Calculated properties

1. Ba3CaAm2O9 (No. 164): r2SCAN in-plane (ab) hole effective mass 2.6 m_0, c-axis hole effective mass 27 m_0
2. C4H10N2 (P21/c): r2SCAN+rVV10 hole effective mass mh* at 10° from [001] 3.0 m_0, effective hole mass parallel to b 3.6 m_0, hole effective mass at 10° from the a* axis 9.0 m_0
3. BaS2F10 (C2/c): r2SCAN+rVV10 valence-band hole effective mass at an angle of 16° to the reciprocal axis c* 5.8 m_0, hole effective mass at 16° from the a axis 10 m_0
4. LiBaGdS3 (No. 12): r2SCAN hole mass 27° off [101] 1.2 m_0, hole mass 11° off [10−1] 2.7 m_0, effective hole mass parallel to b 3.8 m_0
5. Rb2SrCuCl5 (Cmc21): r2SCAN+rVV10 hole eff. mass (a direction) 2.0 m_0, c-axis hole effective mass 5.1 m_0
6. Hg4MnTe5 (No. 82): r2SCAN+rVV10 in-plane (ab) hole effective mass 0.81 m_0, c-axis hole effective mass 0.65 m_0
7. Fr2CaAt4 (I4/mmm): r2SCAN+rVV10 in-plane (ab) hole effective mass 4.5 m_0, c-axis hole effective mass 1.9 m_0
8. Cs2NaAlP2 (No. 72): r2SCAN+rVV10 c-axis hole effective mass 1.2 m_0, hole eff. mass (a direction) 2.0 m_0, effective hole mass parallel to b 22 m_0
9. La2Ti3O9 (No. 2): r2SCAN hole effective mass at 2° from the a axis 2.3 m_0, valence-band hole effective mass at an angle of 16° to the reciprocal axis c* 4.5 m_0, mh* (4° from b*) 27 m_0
10. Nb2FeNiSn2 (No. 122): r2SCAN in-plane (ab) hole effective mass 1.2 m_0, c-axis hole effective mass 10 m_0
11. SrLaNiTaO6 (Cm): r2SCAN+U c-axis hole effective mass 2.2 m_0
12. Ga2Te2S (No. 44): r2SCAN+rVV10 hole eff. mass (a direction) 0.29 m_0, c-axis hole effective mass 0.84 m_0, effective hole mass parallel to b 3.4 m_0
13. Sr2ZnBiN (No. 11): r2SCAN+rVV10 effective hole mass parallel to b 0.055 m_0, hole effective mass mh* at 5° from [001] 0.88 m_0, hole effective mass at 5° from the a* axis 1.2 m_0
14. Cs3La(N3)6 (No. 2): r2SCAN hole effective mass at 13° from the a* axis 7.7 m_0, hole effective mass mh* at 15° from [010] 23 m_0
15. ordered K0.5Na0.5MgCl3 (No. 15): r2SCAN+rVV10 hole effective mass along [10−1] 1.2 m_0, valence-band hole effective mass at an angle of 26° to the reciprocal axis c* 42 m_0
16. NdFeO3 (Pnma): r2SCAN+U hole eff. mass (a direction) 1.3 m_0, c-axis hole effective mass 1.4 m_0, effective hole mass parallel to b 2.0 m_0